r²SCAN predicts that Si(111)/WSi2(110) heterointerface with In atoms occupying Si sites (1.95×10¹⁴ per cm²) (remark: the contact is strongly strained; an idealized interface; this method failed its lab check) has a total energy with the impurity replacing Si in the interior of Si minus that with it at the main interface site of 0.99 eV, an energy change on moving the solute from the main interface site to a substitutional site in the 6th Si atomic layer of 0.95 eV, a ΔE (substituting for Si in Si atomic layer 3, relative to the main interface site) of 0.76 eV, a substitutional impurity energy in the second atomic plane of silicon, referenced to the principal interface site of 0.00 eV, a ΔE vs. main interface site (Si site, atomic layer 1 of Si) of 0.17 eV and a site energy when replacing silicon in the interior of WSi2, with the main interface site taken as zero of 2.46 eV.